InGaZnO4 (amorphous, low density, 5.53 g/cm³), Zn atom (neighbours O at 2.02, 2.03 and 2.12 Å; H at 1.66 Å; nearest metal Zn at 2.80 Å; 1.54 Å from the defect) at an O vacancy holding one H (charge +1; as H on metal; the missing O was bonded to 1 In and 2 Zn; nearest metals Zn at 1.5 Å, Zn at 1.6 Å, In at 2.5 Å, Ga at 2.9 Å and Zn at 3.4 Å) by HSE06 on r²SCAN geometries (remark: such values missed their lab check; a learned potential made the glass) → C_Q(⁶⁷Zn) 19.8 MHz, quadrupolar asymmetry parameter η_Q 0.40
a-InZnO (In:Zn = 1:3), Zn atom (neighbours O at 1.96, 1.98, 2.02 and 2.03 Å; nearest metal Zn at 2.67 Å; 3.21 Å from the defect) at interstitial H (charge +1; as a hydroxyl; nearest metals Zn at 2.5 Å, Zn at 2.5 Å, Zn at 2.6 Å, Zn at 2.6 Å and Zn at 2.6 Å) by HSE06 on r²SCAN geometries (remark: such values missed their lab check; a learned potential made the glass; includes a lasting rearrangement of the glass) → C_Q(⁶⁷Zn) -10.3 MHz, quadrupolar asymmetry parameter η_Q 0.68
amorphous indium gallium zinc oxide with an atomic ratio of In:Ga:Zn = 1:3:6, Zn atom (bonded to 4 O; 3.89 Å from the defect) at interstitial H (charge +1; as a hydroxyl; nearest metals Ga at 2.4 Å, Zn at 2.6 Å, Zn at 2.7 Å, Zn at 2.8 Å and Ga at 3.2 Å) by HSE06 on r²SCAN geometries (remark: such values missed their lab check; a learned potential made the glass) → C_Q(⁶⁷Zn) 15.9 MHz